DFT results

Crystal & Space group & Case & Functional & Remark & Result \\
\hline
RuAl & Pm-3m & interstitial N, most stable site, N next to 2 Al and 4 Ru, N taken from NH3 with release of H2 & PBEsol on rescaled r²SCAN geometries & not checked against measurements & heat of solution without zero-point correction 1.62 eV; ΔE$_{sol}$ (with r2SCAN ZPE correction) 1.22 eV \\
tetragonal titanium aluminide & #123 & C at an interstitial site, most favorable position, C surrounded by 2 Al and 4 Ti atoms, supplied by CH$_4$ decomposition with H$_2$ evolution & DFT-r2SCAN & not checked against measurements; run without spin, though r2SCAN would give the crystal moments & heat of solution without zero-point correction 0.57 eV; dissolution energy including zero-point vibrational energy 0.02 eV \\